Computed values

compound  case  functional  remark  BE(Sc 2p3/2) relative to E$_{vac}$ of the surface prior to adsorption (single-line experimental calibration) [eV]
α-cristobalite SiO2(101) with 4.9 single silanols per nm²  Sc atom (bonded to 11 C, and to O of the surface) of intact adsorbed ScCp3, coverage 0.61 per nm²  HSE06 ΔSCF on r2SCAN+rVV10 geometries  its lab check passed, but had no case like this; partly dissociated, with a bond stretched by over 18%; its calibration, in a metal, may not carry over; less sure for a transition metal in a compound  405.09